Computed values

- transition state in the aqueous cleavage of the Sc-O bond of ScF2(H2O)-OSc(OH)2(H2O) (a cluster model of Sc2O3) by OH⁻, 3 further explicit waters, etchant at 1 mol/L, hydrolysis; at this point: Sc-O breaks: ωB97M-V/SMD//B3LYP-D4 bond order (Wiberg) of the Sc–O linkage to the departing fragment 0.06, IAO partial charge of the central Sc 1.46 e, leaving O atom charge (IAO) -0.89 e
- gas-phase electron-impact dissociative ionization Ge(SiCl3)Cl3 + e⁻ → Cl⁺ + Ge(SiCl3)Cl2 + 2e⁻: B2GP-PLYP-D3(BJ)//ωB97X-D3(BJ) (remark: not checked against measurements) minimum energy thermochemically required for the reaction at 0 K 16.70 eV
- NH3 adsorbed on bare In0.5Ga0.5As(110), coverage 0.69 per nm², intact: r2SCAN+rVV10 in VASP (remark: this method missed its lab check; the alloy is an ordered stand-in) energy of adsorption, negative when adsorption is favorable -1.29 eV
- reaction Co(tmeda)Cl2* + Al* → Co(tmeda)Cl* + AlCl* on Al/Co-terminated CoAl(110), tmeda: tetramethylethylenediamine: optB88-vdW//rev-vdW-DF2 (remark: this method puts whole depositions too far uphill) reaction energy with each species adsorbed separately -1.50 eV
- EI fragmentation Al(NCO)3 + e⁻ → [NCO]⁺ + Al(NCO)2 + 2e⁻ (gas phase): ωB97M-V//ωB97X-D3(BJ) (remark: not checked against measurements) minimum energy thermochemically required for the reaction at 0 K 17.06 eV
- alpha-quartz silica (P3_221), arsenic atom occupying an oxygen lattice site, charge +1, atom: As with 2 Si at 2.32 to 2.34 Å and 4 O at 2.64 to 2.96 Å, part of the defect: r2SCAN ΔSCF (remark: such values missed their lab check; the ground state's spin is unsure) initial-state As 3d binding-energy shift with respect to the As_Si defect with charge +1 -3.13 eV
- β-Si3N4(0001) with 6.0 OH and 6.0 NH per nm², carrying the product of O-H* + MoO2Br2 → O-MoO2Br* + HBr, reaction MoO2Br* + H2 → MoHO2* + HBr, 1.50 nm² cell: r2SCAN+rVV10 (remark: the reference surface relaxed to a lower form; the slab has a lower form) interatomic distance across the newly formed Mo–H bond in the relaxed product 1.71 Å
- Pt (111), bare, reaction MoO2Cl2 → MoO2Cl* + Cl* at a full inhibitor layer of (dimethylamino)trimethylsilane (bound by SiMe3(NMe2) → SiC5H14N* + ½ H2; 1.8 per nm²), less one molecule per cell,, surface cell area 1.67 nm², p = 10 Pa: transition-state theory on optB88-vdW//r2SCAN+rVV10 (remark: not checked against measurements; an unconfirmed saddle; with estimated vibrations) log k_b (base 10, backward reaction, s⁻¹) at 400 °C 12.0, log10 of the forward rate per site in s⁻¹ at 400 °C, ignoring the reverse reaction 4.2
- the gas-phase ion-pair formation e⁻ + SnHMe2 → SnMe2⁺ + H⁻ + e⁻: CCSD(T)//ωB97X-D3(BJ) (remark: not checked against measurements) minimum energy thermochemically required for the reaction at 0 K 8.96 eV
- γ-Nb4N3, r²SCAN geometry: r2SCAN + spin-orbit coupling ⟨v_F⟩ 6.56 ×10⁵ m/s
- gas-phase ion-pair formation e⁻ + iPr-fmd → (CH3)2CHNCHNC(CH3)2⁺ + H⁻ + e⁻, parent molecule: the neutral radical of the N,N'-diisopropylformamidinato ligand: PBE0-D3(BJ)//ωB97X-D3(BJ) (remark: not checked against measurements) minimum energy thermochemically required for the reaction at 0 K 8.76 eV
- W(CO)6 adsorbed on fluorinated monoclinic ZrO2(-111), with 18.0 F per nm², coverage 0.75 per nm², intact: HSE06-D3//r2SCAN+rVV10 (remark: not checked against measurements; the surface is metastable, as it has a lower form; a bond of the surface opens) energy of adsorption, negative when adsorption is favorable -0.84 eV
- non-crystalline Al2O3 carrying 7.2 OH per nm² of surface, surface O atom (bonded to H and Al, and to B of the adsorbate; 0.6 Å below the adsorbate-free surface's top heavy atom) beside intact adsorbed BMe3, surface concentration Γ = 0.90 nm⁻²: r2SCAN ΔSCF on r2SCAN+rVV10 geometries (remark: its lab check passed, but had no case like this; one small patch, and a learned potential made the glass; the surface is metastable, as it has a lower form) BE(O 1s) relative to E_vac of the surface prior to adsorption (single-line experimental calibration) 537.34 eV, O 1s binding energy shift relative to the substrate peak 1.31 eV, initial-state contribution to the substrate-referenced oxygen 1s binding-energy shift 0.62 eV, O 1s final-state shift vs. the substrate line 0.69 eV
- rocksalt Al0.67Sc0.33N co-doped with 4.17% Ca on the cation sublattice and 4.17% O on the anion sublattice, cell and ions relaxed to zero stress, single Al30Sc16Ca2N46O2 SQS cell: HSE06 on r2SCAN+rVV10 geometries (remark: this method missed its lab check) calculated VBM–CBM gap (counting any defect levels) 2.61 eV
- non-crystalline HfO2 carrying 6.7 OH per nm² of surface, N atom (bonded to 2 H and N, and to Hf of the surface) of intact adsorbed N2H4, surface concentration Γ = 0.84 nm⁻²: r2SCAN ΔSCF on r2SCAN+rVV10 geometries (remark: its lab check passed, but had no case like this; one small patch, and a learned potential made the glass) BE(N 1s) relative to E_vac of the surface prior to adsorption (single-line experimental calibration) 405.92 eV
- MoSi2 (I4/mmm): PBEsol on rescaled r2SCAN geometries (remark: not checked against measurements) bulk ballistic G/A along [100] (T = 300 K) 0.118 ×10¹⁵ S/m²
- non-crystalline InGaZnO4 with 6.9 surface OH per nm², reaction O-H* + AlMe3 → O-AlMe2* + CH4 (first ligand exchange), 1.16 nm² supercell: transition-state theory on r2SCAN+rVV10 (remark: this method missed its lab check on barriers; one patch of a glass that a learned potential made) base-10 logarithm of the rate constant (s⁻¹) at 100 °C, with the adsorbed state as the initial state 7.6, base-10 logarithm of the rate constant (s⁻¹) at 200 °C, with the adsorbed state as the initial state 8.6, base-10 logarithm of the rate constant (s⁻¹) at 300 °C, with the adsorbed state as the initial state 9.3, base-10 logarithm of the rate constant (s⁻¹) at 400 °C, with the adsorbed state as the initial state 9.8
- single Zr vacancy in a freestanding 1T-ZrS2 monolayer: HSE06 (remark: such sites, shapes and spins missed their lab check) net spin magnetic moment (q = +2) 0.0 μ_B, net spin magnetic moment (q = +1) 1 μ_B, net spin magnetic moment (q = 0) 0.0 μ_B, net spin magnetic moment (q = -1) 1 μ_B, net spin magnetic moment (q = -2) 0.0 μ_B
- amorphous 1:2:1 indium-gallium-zinc oxide, Ga atom (neighbours O at 1.81, 1.86 and 1.88 Å; H at 1.58 Å; nearest metal In at 3.04 Å; 1.58 Å from the defect) at an O vacancy holding one H (charge -1; as H on metal; the missing O was bonded to 1 In and 2 Ga; nearest metals Ga at 1.9 Å, In at 2.5 Å, Ga at 2.7 Å, In at 3.0 Å and In at 3.6 Å): r2SCAN (remark: such values missed their lab check; a learned potential made the glass; metals trap two of the electrons, and in HSE06 such forms are almost never as stable as charge +1; includes a lasting rearrangement of the glass) gallium-71 quadrupolar coupling C_Q 23.1 MHz, quadrupolar asymmetry 0.57
- amorphous indium gallium zinc oxide (In:Ga:Zn = 1:1:4 in atomic ratio) with interstitial hydrogen, charge -1, hydroxyl configuration, O coordinated to Zn at 1.93 Å and In at 2.22 Å, second-nearest O to H at 2.5 Å: r2SCAN (remark: a learned potential made the glass; this method's wavenumbers just missed their lab check) harmonic vibrational frequency of the O-H stretch 3747 1/cm, O–H distance 0.966 Å, q_Bader(H) 0.56 e
- Mo (110), bare, reaction MoCl5 → MoCl4* + Cl* at a full inhibitor layer of acetylacetone (enol) (bound by Hacac → C5H7O2* + ½ H2; 3.3 per nm²), less one molecule per cell,, surface cell area 1.54 nm², p = 10 Pa: transition-state theory on rev-vdW-DF2//r2SCAN+rVV10 (remark: not checked against measurements; an unconfirmed saddle; with estimated vibrations) E_a(from adsorbed state, 400 °C) in the Arrhenius rate law 0.43 eV, lg(k/s⁻¹) for the reaction starting from the adsorbed state, 400 °C 10.0, log k_b (base 10, backward reaction, s⁻¹) at 400 °C 12.5, log10 of the forward rate per site in s⁻¹ at 400 °C, ignoring the reverse reaction 4.1
- Cu adatom on Al(111): transition-state theory on PBEsol with r2SCAN+rVV10's prefactor (remark: the same calculation in r2SCAN+rVV10 missed its lab check on barriers; the prefactor is assumed, and may be tenfold off) site-exchange rate per path with a top-layer atom, 25 °C 40000 s⁻¹, site-exchange rate per path with a top-layer atom, 100 °C 1.5e+06 s⁻¹, site-exchange rate per path with a top-layer atom, 250 °C 9e+07 s⁻¹, site-exchange rate per path with a top-layer atom, 400 °C 8.8e+08 s⁻¹
- the reaction C2H5* → C2H4* + H* on Al-terminated RuAl(100) precovered with 9.3 Al per nm², 1.07 nm² cell: optB88-vdW//rev-vdW-DF2 (remark: not checked against measurements) reaction energy with each species adsorbed separately 0.47 eV
- PtPb intermetallic (P6_3/mmc): r2SCAN (remark: not checked against measurements) S_F,open/S_F,total 95 %, contribution of closed electron sheets to the total Fermi surface area 5 %
- NH3 adsorbed on the Al/Rh-terminated RhAl(110) surface: r2SCAN+rVV10//rev-vdW-DF2 (remark: the same calculation in rev-vdW-DF2 missed its lab check on binding energies) harmonic-oscillator adsorption free energy at 10 Pa, 200 °C 0.12 eV, harmonic-oscillator adsorption free energy at 10 Pa, 300 °C 0.33 eV, harmonic-oscillator adsorption free energy at 10 Pa, 400 °C 0.55 eV
- single Ru impurity on a subsurface Ni site 2.0 Å deep in ferromagnetic Ni(111): rev-vdW-DF2 Ru height above the topmost atoms of the clean surface -1.93 Å, off-center displacement of Ru 0.07 Å, r(Ru–nearest Ni) 2.47 Å, Bader charge of the ruthenium atom 0.00 e, change in the slab's magnetic moment -0.1 μB, maximum atomic displacement d_max in the host 0.08 Å
- Nb4N5 (niobium nitride) (I4/m), r²SCAN geometry: LAK + Boltzmann transport with a constant mean free path (remark: the same calculation in r2SCAN missed its lab check; so anisotropic that a polycrystal's value can lie far from the mean) ordinary Hall coefficient for B ∥ a and ω_cτ ≪ 1 at 295 K (R_H < 0 for electrons) -2.44 ×10⁻¹⁰ m³/C, ordinary part of the weak-field Hall coefficient at 295 K for H//c (R_H < 0 if electron-like) -12.3 ×10⁻¹⁰ m³/C, orientationally averaged weak-field ordinary Hall coefficient at 295 K -5.74 ×10⁻¹⁰ m³/C
- the reaction SiCl2CH3* → CH3* + SiCl2* on Ir(111): r2SCAN+rVV10//rev-vdW-DF2 (remark: the same calculation in rev-vdW-DF2 missed its lab check) energy barrier for the surface reaction from the adsorbed initial state 0.56 eV
- YCl3(CO) → YCl2(CO) + Cl (gas phase): r2SCAN-D4//ωB97X-D3(BJ) (remark: not checked against measurements) D_0 4.85 eV
- neutral Be atom interacting with a neutral Ba atom in vacuum, lowest state identified, atoms colliding head-on, vs. initial relative kinetic energy: scalar-relativistic MP2 (remark: not checked against measurements; less sure, as one determinant describes the pair poorly) internuclear separation at closest approach for E = 3 eV 2.028 Å, internuclear separation at closest approach for E = 10 eV 1.523 Å
- CHC adsorbed on the (10-12) facet of NbSi2 with Si as the terminating layer: optB88-vdW//rev-vdW-DF2 (remark: the same calculation in rev-vdW-DF2 missed its lab check) formation energy relative to CH4(g) and H2(g) 2.09 eV
- amorphous ternary oxide containing indium and zinc in a mole ratio of 1 to 3, Zn atom (bonded to 4 O; 3.41 Å from the defect) at an O vacancy holding two H (charge +2; as one H on metal and a hydroxyl; the missing O was bonded to 2 In and 2 Zn; nearest metals Zn at 1.8 Å, Zn at 2.3 Å, In at 2.5 Å, In at 2.6 Å and Zn at 2.8 Å): LAK on r2SCAN geometries (remark: such values missed their lab check; a learned potential made the glass) zinc-67 quadrupolar coupling C_Q 36.2 MHz